Simulation summary

With r2SCAN, we obtain for ZnFeZr in Imma a Fe–Fe nearest-neighbor distance of 2.53 Å, a Zn–Zn nearest-neighbor distance of 2.56 Å and a shortest Zr–Zn bond length of 2.97 Å. Calculations on CoY2Ge2 in C2/m with r2SCAN yield a shortest Co–Ge bond length of 2.38 Å and a shortest Y–Ge bond length of 2.92 Å. With r²SCAN+rVV10, we obtain for C20H28Br2N8 in P-1 a shortest C–H bond length of 1.08 Å, a N–N nearest-neighbor distance of 1.31 Å, a shortest C–N bond length of 1.34 Å, a C–C nearest-neighbor distance of 1.38 Å and a shortest C–Br bond length of 1.97 Å. Calculations on Ga2SrBr4 in C2/m with r²SCAN+rVV10 yield a shortest Ga–Br bond length of 2.83 Å and a shortest Sr–Br bond length of 3.00 Å. Calculations on Y3Sc2Ag3 in Immm with r2SCAN yield a shortest Sc–Ag bond length of 2.90 Å and a shortest Y–Ag bond length of 3.12 Å. Calculations on Mg2Ru2As in P4/mbm with r2SCAN yield a shortest Ru–As bond length of 2.37 Å and a shortest Mg–Ru bond length of 2.73 Å. Calculations on TiPdPtGa in I-4m2 with r2SCAN yield a shortest Pd–Ga bond length of 2.73 Å, a shortest Ti–Pd bond length of 2.73 Å and a shortest Ti–Pt bond length of 2.73 Å. With r2SCAN, we obtain for GaIn2RhSc3Ge2 in Amm2 a shortest Rh–Ga bond length of 2.56 Å, a shortest Ga–Ge bond length of 2.60 Å, a shortest In–Ge bond length of 2.69 Å, a shortest Sc–Rh bond length of 2.75 Å and a shortest Sc–Ge bond length of 2.89 Å. With r²SCAN+U, we obtain for UGdEu2O6 in Fm-3m a shortest U–O bond length of 2.13 Å, a shortest Gd–O bond length of 2.23 Å and a shortest Eu–O bond length of 3.08 Å. With r2SCAN, we obtain for Cu2MgY in Fm-3m a shortest Mg–Cu bond length of 2.87 Å and a shortest Y–Cu bond length of 2.87 Å. With r²SCAN+U, we obtain for CePbKBr6 in P-31c a shortest Ce–Br bond length of 2.93 Å, a shortest Pb–Br bond length of 3.04 Å and a shortest K–Br bond length of 3.32 Å. With r2SCAN, we obtain for Zn3RhHf4 in P4/mmm a shortest Hf–Rh bond length of 2.81 Å and a shortest Hf–Zn bond length of 2.84 Å. Calculations on InMnLiF6 in P42nm with r²SCAN+U yield a shortest Li–F bond length of 2.05 Å, a shortest In–F bond length of 2.08 Å and a shortest Mn–F bond length of 2.10 Å. With r²SCAN+rVV10, we obtain for ordered Rb0.5Na0.5PbI3 in R3 a shortest Pb–I bond length of 3.17 Å, a shortest Na–I bond length of 3.23 Å and a shortest Rb–I bond length of 3.52 Å. With r2SCAN, we obtain for PdIrLaGe2 in P4/nmm a shortest Ir–Ge bond length of 2.50 Å, a shortest Pd–Ge bond length of 2.52 Å and a shortest La–Pd bond length of 3.25 Å. Calculations on ZrO6S in Pnma with r2SCAN yield a shortest S–O bond length of 1.46 Å, an O–O nearest-neighbor distance of 1.50 Å and a shortest Zr–O bond length of 2.12 Å.